{"formula": "clean (0001) surface of ruthenium", "case": "pentakis(dimethylamido)tantalum adsorbed on a full inhibitor layer of bis(dimethylamino)dimethylsilane (bound by SiMe2(NMe2)2 → SiC6H17N2* + ½ H2; 1.9 per nm²), 1.57 nm² cell", "xc": "rev-vdW-DF2//r²SCAN+rVV10", "remark": "not checked against measurements", "molecular adsorption energy, E(surface + molecule) − E(surface) − E(molecule) [eV]": -0.61}
{"formula": "amorphous SiO2 with 4.1 OH per nm²", "case": "W(CO)6 adsorbed, 1.45 nm² cell", "xc": "r²SCAN+rVV10", "remark": "not checked against measurements; one patch of a glass that a learned potential made; the slab has a lower form", "molecular adsorption energy, E(surface + molecule) − E(surface) − E(molecule) [eV]": -0.77}
{"formula": "clean (110) surface of tungsten", "case": "dichlorobis(cyclopentadienyl)hafnium adsorbed on a full inhibitor layer of butanethiol (bound by BuSH → C4H9* + S* + ½ H2; 2.7 per nm²), 1.48 nm² cell", "xc": "rev-vdW-DF2//r²SCAN+rVV10", "remark": "not checked against measurements", "molecular adsorption energy, E(surface + molecule) − E(surface) − E(molecule) [eV]": -0.78}
{"formula": "a-Si3N4 with an areal density of 4.3 per nm² for NH2 and 4.3 per nm² for NH", "case": "H2 adsorbed on a full inhibitor layer of HCOOH (bound by HCOOH + NH2* → CHO2* + NH3; 4.3 per nm²), 1.16 nm² cell", "xc": "r²SCAN+rVV10", "remark": "this method missed its lab check on layers' densities and losses; one patch of a glass that a learned potential made; the slab has a lower form", "molecular adsorption energy, E(surface + molecule) − E(surface) − E(molecule) [eV]": -0.10}